DFT results

DFT (LDA) run on YLiS2O8 [Amm2] finished: hole mass (harmonic mean over directions) = 2.485 m_e
PBE+U run on lithium orthotitanate [Cmcm], uniaxially strained by +0.5% along [001] (remark: doubtful) finished: hole mass (harmonic mean over directions) = 2.071 m_e
DFT (PBE) run on Sc3B5N8 [C2], in the Al3B5N8 lattice (remark: doubtful) finished: hole mass (harmonic mean over directions) = 1.661 m_e
DFT (LDA) run on Sr2HfSnO6 [I4/m] (remark: doubtful) finished: hole mass (harmonic mean over directions) = 2.507 m_e
DFT (PBEsol) run on Sc4Al3N7 [C2/m] finished: hole mass (harmonic mean over directions) = 0.436 m_e
DFT (LDA) run on hafnium titanate [I41md], +2.25% (001) biaxial strain, out-of-plane dimension fixed finished: hole mass (harmonic mean over directions) = 2.767 m_e, energy relative to the unstrained cell = 16.72 meV/atom, mean in-plane stress, positive in tension = 10.02 GPa
DFT (LDA) run on PbCd3Se4 [Cm] finished: hole mass (harmonic mean over directions) = 0.582 m_e
GLLB-SC run on AlIn2Ga3N6 [Cm], ε = +1.5% along [100], all other strain components zero finished: hole mass (harmonic mean over directions) = 0.417 m_e
DFT (PBEsol) run on Hf2ZrTiO8 [Pm], biaxially strained by +3% in the (010) plane finished: hole mass (harmonic mean over directions) = 1.200 m_e, mean in-plane stress, positive in tension = 9.588 GPa
DFT (r2SCAN) run on CdHgPb3Se5 [Imm2] finished: hole mass (harmonic mean over directions) = 1.678 m_e
DFT (PBE) run on HfZr2SnSe8 [I-4] finished: hole mass (harmonic mean over directions) = 0.376 m_e
DFT (r2SCAN) run on lead zirconate [P4mm], +3.6% (100) biaxial strain, out-of-plane dimension fixed (remark: doubtful) finished: hole mass (harmonic mean over directions) = 0.674 m_e
DFT (LDA) run on WMoTe4 [Pmma] (remark: doubtful) finished: hole mass (harmonic mean over directions) = 1.483 m_e
DFT (LDA) run on Mg3GeO4 [Cm] (remark: doubtful) finished: hole mass (harmonic mean over directions) = 1.847 m_e
DFT (r2SCAN) run on Pb2F2ClBr [P4mm], -1.5% uniaxial strain along [100] (remark: doubtful) finished: hole mass (harmonic mean over directions) = 1.475 m_e
rev-vdW-DF2 run on tin disulfide, two-dimensional structure finished: hole mass (harmonic mean over directions) = 0.462 m_e
optB88-vdW run on WMoO4 [P-6m2] finished: hole mass (harmonic mean over directions) = 0.497 m_e, shear modulus (Hill average) = 64.34 GPa, Young's modulus (Hill average) = 163.8 GPa, elastic constant C11 = 498.0 GPa, elastic constant C12 = 178.1 GPa
DFT (LDA) run on ilmenite-type zinc metastannate [R-3], biaxially strained by +2% in the (0001) plane finished: hole mass (harmonic mean over directions) = 3.017 m_e
revPBE run on zinc silicon nitride [R3m] finished: hole mass (harmonic mean over directions) = 0.595 m_e
PBE+D3(BJ) run on W4Se5Te3 [P3m1], uniaxially strained by -0.5% along [1-100] finished: hole mass (harmonic mean over directions) = 1.018 m_e, energy relative to the unstrained cell = 0.343 meV/atom, uniaxial stress, positive in tension = -0.906 GPa
DFT (PBEsol) run on Mg2CdGe3O6 [Cm] finished: hole mass (harmonic mean over directions) = 1.566 m_e
SCAN run on Si3GeO8 [C2] finished: hole mass (harmonic mean over directions) = 2.362 m_e
DFT (PBEsol) run on HfSiC2 [P3m1] finished: hole mass (harmonic mean over directions) = 1.360 m_e
rSCAN run on GeSi7 [Amm2], biaxially strained by -1% in the (100) plane finished: hole mass (harmonic mean over directions) = 0.210 m_e